{"compound": "BP (F-43m) with a substitutional beryllium concentration of 1.3×10²¹ cm⁻³ (3.12% of the boron sublattice)", "system": "neutral dopants on a regular lattice, r2SCAN cell of the dopant-free crystal, SOC off", "method": "LAK on r²SCAN geometries", "remark": "not checked against measurements", "E_VBM − EF (pristine host, rigid bands, equal hole concentration) [eV]": 0.360, "density of states at EF with the host bands unperturbed and EF shifted to give the same hole concentration [per eV per cm³]": 5.9e+21}
{"compound": "HfZrO₄", "space_group": "Pc, No. 7", "system": "Ag substituting for Hf, polar orthorhombic phase, Hf and Zr in alternate (001) planes, charge 0, spin 1/2, about C1 symmetry, nucleus: Hf with 8 O at 2.04 to 2.69 Å, 2.69 Å from the atom with the most spin", "method": "HSE06", "remark": "hardly checked against measurements for such a metal; the isotropic part lacks core polarization", "isotropic hyperfine coupling constant of ¹⁷⁷Hf [MHz]": -9.02, "axial part (A∥ − A_iso)/2 of the ¹⁷⁷Hf hyperfine tensor [MHz]": -0.43}
{"compound": "beta-Ga₂O₃", "space_group": "C2/m, No. 12", "system": "complex formed by Be substituting for Ga and Ge substituting for Ga, charge +1, spin 1/2, on the Ga site with 4 O at a mean 1.84 Å and the Ga site with 4 O at a mean 1.84 Å, about C1 symmetry, nucleus: Ga with 6 O at 1.91 to 2.09 Å, 2.09 Å from the atom with the most spin", "method": "r²SCAN on HSE06 geometries", "remark": "the isotropic part lacks core polarization; in a test radical the isotropic part was over 25% off the all-electron value", "gallium-69 contact hyperfine constant [MHz]": -53.1, "⁶⁹Ga anisotropic hyperfine parameter b (A∥ = a + 2b) [MHz]": -1.17}
{"compound": "first transition state in the aqueous cleavage of the Si-O bond of Si(OH)2-O in the ring Si(OH)2O(SiH2O) (a cluster model of strained SiO2) by two HF", "system": "3 further explicit waters, etchant at 1 mol/L, its parts already together, associative path; at this point: Si-F forms and 4 H transfers", "method": "B3LYP-D4/C-PCM", "Si(central)–O(leaving) bond length [angstrom]": 1.688, "imaginary frequency magnitude [cm⁻¹]": 186, "Si···F distance for the bond being formed [angstrom]": 2.298, "angle of the bond being formed to the leaving-group bond [degrees]": 81}
{"compound": "gas-phase dissociative electron attachment e⁻ + MgCl(NEtMe) → MgCl + NEtMe⁻", "method": "r²SCAN-D4//ωB97X-D3(BJ)", "remark": "not checked against measurements", "0 K thermochemical threshold energy [eV]": 2.16}
{"compound": "heavily silicon-doped GaAlAs₂ (P-4m2) with 12.5% gallium-site substitution (1.4×10²¹ cm⁻³)", "system": "chemically ordered alloy, periodic neutral impurities, r2SCAN lattice of the undoped host", "method": "r²SCAN", "remark": "the same calculation in HSE06 missed its lab check", "spin-orbit correction to the optical effective mass m*_opt in a rigid-band model of the pristine host at equal electron density [%]": 0.0}
{"compound": "V_O + 2H defect close to the orthorhombic Hf₀.₅Zr₀.₅O₂(100)/amorphous Al₂O₃ interface", "system": "0.0 Å deep in a-Al₂O₃, measured from interface 1", "method": "HSE06", "remark": "one site in one model; a lower structure may be missing; the passivant doesn't stay bonded at the defect; a nearby site is lower; a lower state of another sort isn't counted; its depth differs with its charge; not checked against measurements", "passivation reaction energy with H₂ molecules as atom reservoir (exothermic if negative), Fermi level at midgap of orthorhombic Hf₀.₅Zr₀.₅O₂ [eV]": -0.53}
{"compound": "amorphous Al₂O₃ capacitor with TaN(001) electrodes and 4.8 excess O atoms per nm²", "system": "N atom (bonded to 5 Ta at 2.10 to 2.20 Å; 3.0 Å from the defect's centre; in the electrode's outer plane) at C on O's site (2.1 Å into the amorphous Al2O3 from the electrode's outer plane) in a stack", "method": "r²SCAN ΔSCF", "remark": "atoms' shifts narrowly missed their lab check; one small model of the interface; the stack has a lower, rebuilt form", "N 1s core-level shift relative to the same atom in the defect-free structure [eV]": -0.45}
{"compound": "zinc-blende GaAs", "space_group": "F-43m", "system": "interstitial Co, charge +1, spin 1, about Td symmetry, nucleus: As with 4 Ga at 2.41 to 2.46 Å, 4.98 Å from the atom with the most spin, mean of 4 alike", "method": "DD-PBE0 on HSE06 geometries", "remark": "the isotropic part lacks core polarization", "Fermi contact hyperfine constant of ⁷⁵As [MHz]": -2.22, "axial hyperfine interaction parameter b for ⁷⁵As (where A∥ = a + 2b) [MHz]": 0.00}
{"compound": "gas-phase protolysis MnCp2 + HCl → MnCpCl + CpH", "method": "transition-state theory with Eckart tunneling on PW6B95-D3(BJ)//ωB97X-D3(BJ)", "remark": "the same calculation in ωB97M-V missed its lab check on rates; a ground state's spin is unsure; a lower saddle may exist", "log₁₀ of the rate coefficient in cm³ molecule⁻¹ s⁻¹ at 100 °C in the high-pressure limit": -14.5, "log₁₀ of the rate coefficient in cm³ molecule⁻¹ s⁻¹ at 200 °C in the high-pressure limit": -14.2, "log₁₀ of the rate coefficient in cm³ molecule⁻¹ s⁻¹ at 300 °C in the high-pressure limit": -13.9, "log₁₀ of the rate coefficient in cm³ molecule⁻¹ s⁻¹ at 400 °C in the high-pressure limit": -13.7}
{"compound": "Si•(O₂Si) dangling bond near the Si(110)/SiO₂ boundary", "system": "1.4 Å into the amorphous SiO2 from interface 1, total charge 0, reaction: Si-F + H2O → Si-OH + HF", "method": "r²SCAN", "remark": "one path at one site in one model; a route with other bond changes is lower; the products have a lower arrangement; only H's modes are counted, with one too many at the saddle; not checked against measurements", "zero-point energy of the transition state minus that of the reactant state, with hydrogen [eV]": -0.118, "ΔE_ZPE‡ (forward, D) [eV]": -0.083, "zero-point shift of the backward barrier, protium [eV]": -0.082, "ΔZPE‡_rev (D) [eV]": -0.058, "ΔZPE of reaction for H [eV]": -0.036, "zero-point energy contribution to ΔE of reaction, with deuterium [eV]": -0.026}
{"compound": "reaction TiCpCl3* + SiCl3* → TiCpCl2* + SiCl4* on Si/Ti-terminated Ti5Si3(0001)", "method": "rev-vdW-DF2", "remark": "this method puts whole depositions too far uphill; the program warned about an electronic state; an adsorbate's ring lies on the surface, and has nearly left its metal", "ΔE_rxn (species adsorbed separately) [eV]": -0.17}
{"compound": "amorphous Ga-Zn oxide (Ga:Zn = 1:1)", "system": "O atom (bonded to 2 Ga and 1 Zn; 2.78 Å from the defect) at an O vacancy (charge 0; the missing O was bonded to 2 Ga and 1 Zn; nearest metals Ga at 1.2 Å, Ga at 1.7 Å, Zn at 2.7 Å, Ga at 3.1 Å and Zn at 3.3 Å)", "method": "HSE06 on r²SCAN geometries", "remark": "such values missed their lab check; a learned potential made the glass", "¹⁷O quadrupole coupling constant (C_Q) [MHz]": 5.39}
{"compound": "fluorite CaF₂", "system": "Y substituting for Ca, M_tot = 0 μ_B at q = +1, M_tot = 1 μ_B at q = 0", "method": "HSE06 + one-dimensional multiphonon theory", "remark": "one charge is never the lowest (negative U); from an extrapolated curve; other routes probably dominate; such values missed their lab check badly, and real capture can be far faster", "σn (direct multiphonon, 300 K, q = +1) [cm²]": 3.3e-15, "σn (direct multiphonon, 150 K, q = +1) [cm²]": 5.3e-16, "σn (direct multiphonon, 450 K, q = +1) [cm²]": 9.1e-15, "electron capture coefficient Cn at 300 K by direct multiphonon capture, initial charge state +1 [cm³/s]": 5.1e-08, "thermal activation energy of σn near 300 K, electron capture at q = +1 [eV]": 0.07}
{"compound": "zircon-type HfSiO₄", "system": "Ta substituting for Si", "method": "HSE06", "remark": "spin-orbit coupling matters here, and is left out; less sure for a partly filled d or f shell; the host's gap may be too narrow; this method missed its lab check", "(0/+1) thermodynamic transition level above the valence band edge [eV]": 5.26, "donor ionization energy (0/+1) [eV]": 1.98, "(-3/0) thermodynamic transition level above the valence band edge [eV]": 6.34, "(-3/0) thermodynamic transition level below the conduction band edge [eV]": 0.91, "(-4/-3) thermodynamic transition level above the valence band edge [eV]": 6.37, "(-4/-3) thermodynamic transition level below the conduction band edge [eV]": 0.87}
{"compound": "amorphous In-Zn-O with In:Zn = 1:5", "system": "O atom (bonded to 2 In and 2 Zn; 2.90 Å from the defect) at an O vacancy holding one H (charge +1; as H on metal; the missing O was bonded to 4 Zn; nearest metals Zn at 1.9 Å, Zn at 1.9 Å, Zn at 2.1 Å, Zn at 2.6 Å and Zn at 3.2 Å)", "method": "HSE06 on r²SCAN geometries", "remark": "such values missed their lab check; a learned potential made the glass", "¹⁷O quadrupole coupling constant (C_Q) [MHz]": -2.48}